Within r2SCAN, Ti₂VW [F4̄3m] is found to have a shear modulus of 35 GPa and a Young's modulus of 98 GPa.
Within r2SCAN, Na₇CN₂ [C2/m] is found to have a shear modulus of 8 GPa and a Young's modulus of 19 GPa.
Within PBEsol, TiVC2 [I41/amd] is found to have a shear modulus of 217 GPa and a Young's modulus of 525 GPa.
Zr₂BeBN [P6₃/mmc] was studied in r2SCAN, where its shear modulus equals 176 GPa and its Young's modulus equals 415 GPa.